We ran hybrid DFT (HSE06) on a neutral Ir-on-In antisite defect (Ir(In)) in Ir7In (Fm-3m, cubic) (In-rich case, periodic cell with 32 atoms) (remark: doubtful: it includes the strain energy of another functional's geometry) and found that its formation energy E_f is 0.25 eV.
When a neutral Se interstitial (Se(i)) in ScSb3Se3Te3 (Cm, monoclinic) (relative to the pure elements, supercell of 30 atoms) is calculated with r2SCAN+rVV10 (remark: doubtful: it includes the strain energy of another functional's geometry), the formation energy E_f is 1.53 eV.
We ran PET-OMAD-S (machine-learned potential) on a neutral Si-on-Pd antisite defect (Si(Pd)) (site 3 of 3) in Pd3NiSi4 (Pm, monoclinic) (relative to the pure elements, supercell of 32 atoms) and found that its formation energy E_f is 2.30 eV.
When a neutral Nb vacancy in Rb2NbCl6 (Fm-3m) (36-atom cell, from the pure elements) is calculated with DFT-PBEsol, the formation energy E_f is 5.90 eV.
When a neutral Se vacancy defect (Vac(Se)) (site 3 of 3) in PdSe6Cl2 (P2_1/c, monoclinic) (relative to the pure elements, supercell of 36 atoms) is calculated with hybrid DFT (HSE06) (remark: doubtful: it includes the strain energy of another functional's geometry), the formation energy E_f is 0.61 eV.
When a neutral Al-on-In antisite defect (Al(In)) (site 1 of 3) in In3Ga4AlAs8 (Amm2, orthorhombic) (relative to the pure elements, supercell of 32 atoms) is calculated with DFT-PBEsol, the formation energy E_f is -0.56 eV.
When a neutral Au vacancy defect (Vac(Au)) in Ti3AuH3 (Pm-3n, cubic) (relative to the pure elements, supercell of 28 atoms) is calculated with PET-MAD-S 1.6 (machine-learned potential), the formation energy E_f is 3.04 eV.
We ran optB88-vdW on a neutral Ba interstitial in BaIrZnIn (R3m) (32-atom cell, from the pure elements) (remark: doubtful: it includes the strain energy of another functional's geometry) and found that its formation energy E_f is 1.67 eV.
When a neutral Al interstitial in La3CdAlS7 (P63) (24-atom cell, from the pure elements) is calculated with MACE-MPA-0 (machine-learned potential), the formation energy E_f is 1.92 eV.
We ran DFT (r2SCAN) on neutral H in an interstitial position (H(i)) in Hf2NiSi2 (C2/m, monoclinic) (relative to the pure elements, supercell of 30 atoms) and found that its formation energy E_f is -0.32 eV.
We ran DFT-PBEsol on a neutral O interstitial (O(i)) in YCu3O4 (Pm-3n, cubic) (relative to the pure elements, supercell of 32 atoms) and found that its formation energy E_f is 1.29 eV.
When a neutral Rh-on-Ag antisite in Rh2AgSe4 (I41/amd) (28-atom cell, from the pure elements) is calculated with DFT-PBEsol, the formation energy E_f is 0.01 eV.
We ran hybrid DFT (HSE06) on a neutral Pd vacancy defect (Vac(Pd)) in Sc2PdAu (P4/mmm, tetragonal) (relative to the pure elements, supercell of 32 atoms) (remark: doubtful: it includes the strain energy of another functional's geometry) and found that its formation energy E_f is 2.50 eV.
When a neutral S interstitial (S(i)) in Y3AsS2 (Immm, orthorhombic) (relative to the pure elements, supercell of 30 atoms) is calculated with hybrid DFT (HSE06) (remark: doubtful: it includes the strain energy of another functional's geometry), the formation energy E_f is 1.02 eV.
We ran PET-MAD-S 1.6 (machine-learned potential) on a neutral Rh vacancy (site 2 of 3) in Y4Rh3Pd (P4/mmm) (32-atom cell, from the pure elements) and found that its formation energy E_f is 1.85 eV.
When a neutral Ca vacancy defect (Vac(Ca)) in CaScCu2Ga2 (P-3m1, trigonal) (relative to the pure elements, supercell of 36 atoms) is calculated with DFT-PBEsol (remark: doubtful), the formation energy E_f is 3.49 eV.
We ran r2SCAN+D3(BJ)-ATM on neutral H in an interstitial position (H(i)) in BaLa2Pt (R-3m, rhombohedral) (relative to the pure elements, supercell of 28 atoms) and found that its formation energy E_f is -0.97 eV.
When a neutral Hf vacancy defect (Vac(Hf)) (site 4 of 4) in Hf4NbCN4 (R3m, rhombohedral) (relative to the pure elements, supercell of 30 atoms) is calculated with DFT (r2SCAN) (remark: doubtful), the formation energy E_f is 1.62 eV.
We ran MS-B86bl on a neutral Sb vacancy (5-fold site) in Sr2Pd4SnSb3 (P-4m2) (30-atom cell, from the pure elements) (remark: doubtful: it includes the strain energy of another functional's geometry) and found that its formation energy E_f is 2.76 eV.
We ran DFT-PBEsol on a neutral Au vacancy defect (Vac(Au)) (site 2 of 2) in TaAu4 (C2/m, monoclinic) (Au-rich case, periodic cell with 30 atoms) and found that its formation energy E_f is 0.81 eV.
We ran r2SCAN+rVV10 on a neutral Ga-on-Ni antisite defect (Ga(Ni)) in TiNi2Ga (P4/mmm, tetragonal) (relative to the pure elements, supercell of 32 atoms) and found that its formation energy E_f is 0.79 eV.
When a neutral Al-on-P antisite defect (Al(P)) in lacroixite (NaAlPO4F) (relative to the pure elements, supercell of 48 atoms) is calculated with DFT-PBEsol, the formation energy E_f is 4.66 eV.
When a neutral F vacancy defect (Vac(F)) (3-fold site) in CsMnF4 (P4/n, tetragonal) (relative to the pure elements, supercell of 24 atoms) is calculated with DFT (LDA) (remark: doubtful: it includes the strain energy of another functional's geometry), the formation energy E_f is 4.04 eV.
We ran r2SCAN+D3(BJ)-ATM+SOC on a neutral Sb-on-P antisite defect (Sb(P)) (site 4 of 5) in B6P5Sb (Cm, monoclinic) (relative to the pure elements, supercell of 48 atoms) (remark: doubtful: it includes the strain energy of another functional's geometry) and found that its formation energy E_f is 2.21 eV.
When a neutral W vacancy defect (Vac(W)) (site 3 of 3) in NbW3SSe7 (Pm, monoclinic) (relative to the pure elements, supercell of 24 atoms) is calculated with r2SCAN+rVV10, the formation energy E_f is 4.61 eV.
We ran hybrid DFT (HSE06) on a neutral Zn-on-Y antisite defect (Zn(Y)) in YNi2Zn3 (P6/mmm, hexagonal) (relative to the pure elements, supercell of 36 atoms) (remark: doubtful: it includes the strain energy of another functional's geometry) and found that its formation energy E_f is 2.53 eV.
When a neutral Fe vacancy defect (Vac(Fe)) (6-fold site) in Y3Fe8Ni (R-3m, rhombohedral) (relative to the pure elements, supercell of 36 atoms) is calculated with DFT-PBEsol, the formation energy E_f is 1.55 eV.
We ran TM on a neutral Pd vacancy defect (Vac(Pd)) (next to 3 Tl and 6 Y) in YPdTl (P31m, trigonal) (relative to the pure elements, supercell of 27 atoms) (remark: doubtful: it includes the strain energy of another functional's geometry) and found that its formation energy E_f is 1.89 eV.
We ran DFT (r2SCAN) on a neutral Si vacancy defect (Vac(Si)) (site 2 of 3) in Ta4MoSi3C8 (P3m1, trigonal) (relative to the pure elements, supercell of 48 atoms) and found that its formation energy E_f is 3.09 eV.
We ran DFT (LDA) on a neutral Ge-on-Se antisite defect (Ge(Se)) (site 1 of 8) in SnGeSe2 (Cm, monoclinic) (relative to the pure elements, supercell of 48 atoms) (remark: doubtful: it includes the strain energy of another functional's geometry) and found that its formation energy E_f is 1.66 eV.
When a neutral Ni interstitial in NiNb2S6 (C2/m) (27-atom cell, from the pure elements) is calculated with DFT (r2SCAN) (remark: doubtful: it includes the strain energy of another functional's geometry), the formation energy E_f is -0.27 eV.
When a neutral Te-on-Se antisite defect (Te(Se)) (next to 3 Mo) in a sheet of WMo2Se3Te3 (relative to the pure elements, supercell of 27 atoms) is calculated with hybrid DFT (HSE06), the formation energy E_f is 0.62 eV.